{"formula": "Pd3S", "sg": "Cmcm, #63", "case": "uniaxial strain ε = -3% along [100]", "xc": "GGA-PBEsol", "volume per atom [A^3/atom]": 15.1}
{"formula": "Mo6C5", "sg": "C2/m, #12", "xc": "SG4", "volume per atom [A^3/atom]": 11.0}